Al (Fm-3m, #225), B interstitial at the (111) ISF, ΔE = E(site) − E(most stable bulk site) / PBEsol on rescaled r2SCAN geometries (VASP) (remark: not checked against measurements) / site energy (0.0 Å from the fault's middle, beside 6 Al) -0.436 eV
Ge (Fd-3m, #227), Hf_Ge at the (111) extrinsic stacking fault, charge state 0, relative to its bulk site / HSE06 on r2SCAN geometries (VASP) (remark: not checked against measurements) / site energy (1.2 Å from the fault's middle, in cubic stacking) -0.085 eV / site energy (2.0 Å from the fault's middle, in hexagonal stacking) -0.116 eV / site energy (4.5 Å from the fault's middle, in hexagonal stacking) -0.128 eV
GaP (F-43m, #216), substitutional B on the Ga sublattice at an anti-phase boundary on (110), after in-plane sliding from the ideal configuration, defect charge 0, with respect to the same defect in the bulk / r2SCAN (VASP) (remark: not checked against measurements; the reference site may not be converged) / site energy (0.9 Å from the fault's middle, beside 3 P and 1 Ga) -0.201 eV / site energy (2.9 Å from the fault's middle, beside 4 P) 0.160 eV / site energy (4.9 Å from the fault's middle, beside 4 P) -0.065 eV / site energy (6.8 Å from the fault's middle, beside 4 P) 0.097 eV
SiC (P6_3mc, #186), Si occupying the C lattice site at a (4,4)-type quadruple Shockley fault lying in the (0001) plane, 4H, Zhdanov notation read toward the Si face, charge state 0, relative to the same defect on the bulk cubic site / PBEsol on rescaled r2SCAN geometries (VASP) (remark: not checked against measurements) / site energy (0.9 Å from the fault's middle towards the cation face, in hexagonal stacking) 0.030 eV / site energy (1.6 Å from the fault's middle towards the anion face, in cubic stacking) 0.008 eV
GaAs (F-43m), Sc on Ga's site at the antiphase boundary on (110), after sliding sideways from the ideal structure, charge 0, relative to its site in the bulk / r2SCAN (VASP) (remark: not checked against measurements; the reference site may not be converged) / site energy (0.9 Å from the fault's middle, beside 1 Ga and 3 As) 0.781 eV / site energy (3.0 Å from the fault's middle, beside 4 As) -0.104 eV / site energy (5.0 Å from the fault's middle, beside 4 As) -0.003 eV / site energy (7.0 Å from the fault's middle, beside 4 As) -0.043 eV
InP (F-43m, #216), substitutional Al solute on the In site at a coherent (111) twin boundary, rotation twin, charge state 0, relative to the same site in the bulk / HSE06 on r2SCAN geometries (VASP) (remark: not checked against measurements) / site energy (1.3 Å from the fault's middle towards the anion face, in hexagonal stacking) 0.013 eV / site energy (2.1 Å from the fault's middle towards the cation face, in cubic stacking) -0.004 eV
Si (Fd-3m, #227), substitutional Sb solute on the Si site at a coherent (111) twin boundary, charge state +1, relative to its bulk site / r2SCAN (VASP) (remark: not checked against measurements) / site energy (1.2 Å from the fault's middle, in hexagonal stacking) -0.050 eV / site energy (2.0 Å from the fault's middle, in cubic stacking) -0.003 eV / site energy (4.3 Å from the fault's middle, in cubic stacking) 0.004 eV / site energy (5.1 Å from the fault's middle, in cubic stacking) -0.003 eV / site energy (7.5 Å from the fault's middle, in cubic stacking) 0.000 eV
Ru (Fm-3m, #225), Pt_Ru at the (111) intrinsic stacking fault, with respect to the same site in the bulk / PBEsol on rescaled r2SCAN geometries (VASP) (remark: not checked against measurements) / site energy (1.1 Å from the fault's middle, in hexagonal stacking) 0.429 eV / site energy (3.2 Å from the fault's middle, in cubic stacking) 0.108 eV / site energy (5.4 Å from the fault's middle, in cubic stacking) -0.027 eV